Formula; Symmetry; Method; Result
tetragonal SrCa₃S₄; P4/mmm; r2SCAN meta-GGA; "C11 109 GPa; C12 43.3 GPa; C13 22.4 GPa; C33 131 GPa; C44 33.2 GPa; C66 54.1 GPa"
triclinic Zn₃Sn; P1̄; r2SCAN meta-GGA; Fermi-level DOS including spin-orbit effects 0.25 per eV per atom
orthorhombic La₄RuIr; Cmmm; r2SCAN meta-GGA; "wavelength of the dip in R(λ) 430 nm; reflectivity at the dip 46 %"
monoclinic Rb₃Tl₂PuO₆; C2/m; r2SCAN meta-GGA; Js 0.048 T